a Σ17(530) grain boundary in Cu with S for its roomy atom by r²SCAN (on a learned potential's structure, mesh ang: 32) => segregation energy per defect -0.635 eV, boundary energy 0.678 J/m²